Computed values

Q: What does r2SCAN+rVV10 give for Sb-121 Moessbauer spectrometry of La2SbS (space group No. 164)?
A: The site-averaged isomer shift δIS (rel. to InSb) is 1.04 mm/s.